Calculated properties

Crystal & Symmetry & Theory & Cu quadrupolar coupling constant CQ (absolute value) [MHz] & Highest NQR transition frequency for Cu [MHz] \\
\hline
Ni6Pt12Cu & R-3, no. 148 & r2SCAN meta-GGA & 4.53 & 2.26 \\